compound & space group & system & functional & work function [eV] \\
\hline
SrAgIn$_{2}$Sn & No. 107 & (100) surface plane, 4.6 Å thick film & PBEsol & 3.98 \\